crystal & system & functional & remark & result \\
\hline
O vacancy defect near the polar-face SiO$_{2}$/4H-SiC interface, model no. 3 & 0.6 Å into the amorphous SiO2 from interface 2, the C face, (000-1), of 4H-SiC against SiO2, total charge 0, reaction: Si-C + H2 → Si-H + H-C & RPBE & one path at one site in one model; may include a change elsewhere in the stack; not checked against measurements & energy of the initial state with respect to the neutral site plus free H$_{2}$ 0.33 eV; transition-state energy, E$_{TS}$, with the bare neutral site and H$_{2}$ in the gas phase as the energy zero 3.04 eV; final-state energy relative to the isolated neutral site and gas-phase H$_{2}$ 0.89 eV \\
regular Al-O bond near the a-Al$_{2}$O$_{3}$/a-Si$_{3}$N$_{4}$ interface & 1.1 Å into the amorphous Al2O3 from interface 1, total charge 0, reaction: Al-O + H2 → Al-H + H-O & HISS & one path at one site in one model; not checked against measurements & energy of the initial state with respect to the neutral site plus free H$_{2}$ 0.52 eV; transition-state energy, E$_{TS}$, with the bare neutral site and H$_{2}$ in the gas phase as the energy zero 2.05 eV; final-state energy relative to the isolated neutral site and gas-phase H$_{2}$ 1.48 eV \\
a regular Hf-O bond near the interface of HfO2 on In-terminated InAs(001) & 3.2 Å into the amorphous HfO2 from interface 1, the upper cation-terminated (001) face of InAs against HfO2, total charge 0, reaction: among the atoms of Hf-O + H2, a step that breaks In-O, In-O, O-Hf, O-Hf, Hf-O and H-H and forms In-O, In-H, O-Hf, O-H, O-Hf, Hf-O and Hf-O & HSE06 & one path at one site in one model; not checked against measurements & energy of the initial state with respect to the neutral site plus free H$_{2}$ 0.43 eV; final-state energy relative to the isolated neutral site and gas-phase H$_{2}$ 0.74 eV \\
normal near-interface Si-O bond in the o-HfO$_{2}$(100) on a-SiO$_{2}$ system & 0.6 Å into the amorphous SiO2 from interface 1, total charge 0, reaction: Si-O + H2 → Si-H + H-O & HSE06 & one path at one site in one model; may include a change elsewhere in the stack; not checked against measurements & energy of the initial state with respect to the neutral site plus free H$_{2}$ -0.02 eV; transition-state energy, E$_{TS}$, with the bare neutral site and H$_{2}$ in the gas phase as the energy zero 2.78 eV; final-state energy relative to the isolated neutral site and gas-phase H$_{2}$ 2.15 eV \\
normal near-interface Al-O bond in the o-HfO$_{2}$(100) on a-Al$_{2}$O$_{3}$ system & 1.1 Å into the amorphous Al2O3 from interface 1, total charge 0, reaction: Al-O + H2 → Al-H + H-O & HSE06 & one path at one site in one model; an end point may not be fully relaxed; may include a change elsewhere in the stack; not checked against measurements & energy of the initial state with respect to the neutral site plus free H$_{2}$ 2.01 eV; final-state energy relative to the isolated neutral site and gas-phase H$_{2}$ 2.13 eV \\
a regular Al-O bond near the interface of Al2O3 on As-terminated GaAs(001) & 2.7 Å into the amorphous Al2O3 from interface 1, the upper As-terminated (001) face of GaAs against Al2O3, total charge 0, reaction: Al-O + H2 → Al-H + H-O & RPBE & one path at one site in one model; the bonds that change differ from those named; not checked against measurements & energy of the initial state with respect to the neutral site plus free H$_{2}$ 0.65 eV; transition-state energy, E$_{TS}$, with the bare neutral site and H$_{2}$ in the gas phase as the energy zero 1.81 eV; final-state energy relative to the isolated neutral site and gas-phase H$_{2}$ 1.17 eV \\
oxygen vacancy near the a-La$_{2}$O$_{3}$/a-SiO$_{2}$ interface & 0.3 Å into the amorphous SiO2 from interface 1, total charge 0, reaction: the O vacancy + H2 → 2 H on its cations & r²SCAN+rVV10 & one path at one site in one model; the H2 is bound to the site; the start is hardly a minimum; not checked against measurements & energy of the initial state with respect to the neutral site plus free H$_{2}$ 0.29 eV \\
oxygen vacancy near the Si$_{4}$O$_{5}$N$_{2}$/Si(001) interface & 1.3 Å into the Si from interface 2, total charge 0, reaction: Si-Si + H2 → Si-H + H-Si & r²SCAN+rVV10 & one path at one site in one model; not checked against measurements & energy of the initial state with respect to the neutral site plus free H$_{2}$ 0.40 eV; transition-state energy, E$_{TS}$, with the bare neutral site and H$_{2}$ in the gas phase as the energy zero 1.39 eV; final-state energy relative to the isolated neutral site and gas-phase H$_{2}$ -0.03 eV \\
a regular Si-O bond near the interface of amorphous Hf0.5Zr0.5O2 on amorphous SiO2 & 1.5 Å into the amorphous SiO2 from interface 1, total charge 0, reaction: Si-O + H2 → Si-H + H-O & HSE06 & one path at one site in one model; not checked against measurements & energy of the initial state with respect to the neutral site plus free H$_{2}$ 0.67 eV; transition-state energy, E$_{TS}$, with the bare neutral site and H$_{2}$ in the gas phase as the energy zero 1.37 eV; final-state energy relative to the isolated neutral site and gas-phase H$_{2}$ 0.37 eV \\